Compound & Space group & Case & Theory & Result \\
\hline
Mg3Y4Ga intermetallic & No. 123 & - & r²SCAN & volume per atom 26.3 Å³/atom \\
magnesium gallium nitride (Mg3GaN3) & No. 194 & - & PET-OMat-S (machine-learned potential) & c44 38.22 GPa; polycrystalline Poisson's ratio ν (Hill average) 0.297; longitudinal wave velocity of the polycrystalline aggregate 6.905 km s⁻¹; polycrystalline shear wave velocity 3.708 km s⁻¹; Debye temperature (elastic) 509.4 K \\
TaCrIr6 intermetallic & No. 123 & - & SevenNet-l3i5 (machine-learned potential) & incompressibility 323 GPa \\
μ-Co7Mo6 & - & +0.8% uniaxial strain along [0001] & r²SCAN & theoretical VBM–CBM gap 0.00 eV \\